We ran rev-vdW-DF2 on Rh(hfac)(CO) adsorbed on Rh(111) (hfac: hexafluoroacetylacetonate) and found that its net QTAIM charge on the adsorbate is -0.68 e, its work function change upon adsorption at one adsorbate per 1.57 nm² is 0.32 eV and its highest-frequency harmonic mode of the adsorbate is 3037 cm^-1.
We ran r2SCAN+rVV10 on SiMe2(NMe2)2 adsorbed on TiN(111), with a full layer of O in the places of the next N, and H on one O in three (undissociated, 1.08 molecules/nm²) (remark: an idealized termination; at best metastable, as a reacted form is lower in r2SCAN+rVV10) and found that its net atoms-in-molecules (Bader) charge on the adsorbate is 0.12 e and its adsorption-induced work function change is -0.63 eV.
When CNH2 adsorbed on Co/Si-terminated CoSi(100) is calculated with rev-vdW-DF2, the net QTAIM charge on the adsorbate is -0.64 e, the work function change upon adsorption at one adsorbate per 1.17 nm² is -0.78 eV and the highest-frequency harmonic mode of the adsorbate is 3474 cm^-1.
We ran r2SCAN+rVV10 on acetylacetone (enol) adsorbed on α-cristobalite SiO2(101) with 4.9 single silanols per nm² (undissociated, 0.61 molecules/nm²) and found that its net atoms-in-molecules (Bader) charge on the adsorbate is 0.06 e and its adsorbate-induced shift of the vacuum level is -0.40 eV.
We ran rev-vdW-DF2 on cyclo-C(C)CCHCHCH adsorbed on Ir(211) and found that its net QTAIM charge on the adsorbate is -0.52 e, its work function change upon adsorption at one adsorbate per 1.09 nm² is -0.88 eV and its highest-frequency harmonic mode of the adsorbate is 3152 cm^-1.
We ran rev-vdW-DF2 on Ir(EtCp) adsorbed on Si-terminated IrSi(011) (axes b < a < c) and found that its net QTAIM charge on the adsorbate is -0.41 e, its work function change upon adsorption at one adsorbate per 1.57 nm² is -0.77 eV and its highest-frequency harmonic mode of the adsorbate is 3158 cm^-1.
When Mo(CO)6 adsorbed on bare θ-TaN(0001), ending in Ta (coverage 1.12 per nm², intact) is calculated with r2SCAN+rVV10 (remark: the program warned about an electronic state; partly dissociated, with a bond stretched by over 18%; the surface is metastable, as it has a lower form; at best metastable, as a reacted form is lower in r2SCAN+rVV10), the net atoms-in-molecules (Bader) charge on the adsorbate is -5.81 e and the adsorption-induced work function change is -0.27 eV.
We ran r2SCAN+rVV10 on SiH2Cl2 adsorbed on hydroxylated anatase TiO2(001), with 4.7 terminal OH per nm² (coverage 0.78 per nm², intact) (remark: partly dissociated, with a bond stretched by over 18%; the real surface's reconstruction is left out) and found that its net atoms-in-molecules (Bader) charge on the adsorbate is 0.19 e and its adsorbate-induced shift of the vacuum level is -0.02 eV.
When CHNH2 on Al-terminated Al3Ta(110) is calculated with rev-vdW-DF2, the net QTAIM charge on the adsorbate is -1.36 e, the work function change upon adsorption at one adsorbate per 1.4 nm² is -0.41 eV and the highest-frequency harmonic mode of the adsorbate is 3345 cm^-1.
When CF on the Ru(0001) surface covered by one monolayer of H occupying fcc threefold hollows (undissociated, 0.99 molecules/nm²) is calculated with r2SCAN+rVV10 (remark: at best metastable, as a reacted form is lower in r2SCAN+rVV10; a bond of the surface opens), the net atoms-in-molecules (Bader) charge on the adsorbate is -0.42 e, the adsorption-induced work function change is 0.05 eV and the absolute net spin population of the adsorbate from Hirshfeld analysis is 0.00 μ_B.
We ran rev-vdW-DF2 on atomic H adsorbed on Si-terminated C54-TiSi2(111) precovered with 15.4 Si per nm² (1.82 nm² cell) (remark: the surface itself rearranges; the layer rearranges into a lower form than its reference; the layer is metastable) and found that its net QTAIM charge on the adsorbate is -0.62 e, its work function change upon adsorption, ΔΦ is -0.03 eV and its highest-frequency harmonic mode of the adsorbate is 2035 cm^-1.
We ran r2SCAN+rVV10 on OH on clean monoclinic ZrO2(-111) (undissociated, 0.75 molecules/nm²) and found that its net atoms-in-molecules (Bader) charge on the adsorbate is -0.70 e, its adsorbate-induced shift of the vacuum level is -0.05 eV and its absolute net spin population of the adsorbate from Hirshfeld analysis is 0.00 μ_B.
When methanol on the bare NiAl(110) surface (undissociated, 1.08 molecules/nm²) is calculated with r2SCAN+rVV10, the net atoms-in-molecules (Bader) charge on the adsorbate is -0.10 e and the adsorption-induced work function change is -1.04 eV.
When Nb(CH3)Cl on Si-terminated NbSi2(10-12) is calculated with rev-vdW-DF2, the net QTAIM charge on the adsorbate is 0.25 e, the work function change upon adsorption at one adsorbate per 1.53 nm² is -0.02 eV and the highest-frequency harmonic mode of the adsorbate is 2994 cm^-1.
We ran r2SCAN+rVV10 on benzene adsorbed on bare Si(100), with buckled dimers (p(2×2)) (coverage 0.85 per nm², intact) (remark: some Bader basins are ill defined) and found that its net atoms-in-molecules (Bader) charge on the adsorbate is -2.32 e.
When AlMe3 adsorbed on amorphous Si3N4 with 4.3 F and 4.3 NH per nm² (undissociated, 0.86 molecules/nm²) is calculated with r2SCAN+rVV10 (remark: one small patch, and a learned potential made the glass; the surface is metastable, as it has a lower form), the net atoms-in-molecules (Bader) charge on the adsorbate is 0.02 e and the adsorbate-induced shift of the vacuum level is 0.94 eV.